Simulation summary

HSE06 hybrid DFT run on HfO2 (Pca21), interstitial O next to interstitial O, charge -1, spin 1/2, about C1 symmetry, nucleus: Hf with 7 O at 2.05 to 2.24 Å, 2.05 Å from the atom with the most spin (remark: this charge is never the stable one; the electron may be partly the host's own; the isotropic part lacks core polarization) finished: ¹⁷⁷Hf Fermi contact hyperfine interaction = -12.6 MHz, ¹⁷⁷Hf dipolar HFC A_dip (A∥ = A_iso + 2A_dip) = -0.45 MHz